Calculated properties

At the r2SCAN meta-GGA level, LaFe2Al9 in I4_1/amd, tetragonal shows a bulk modulus of 87 GPa.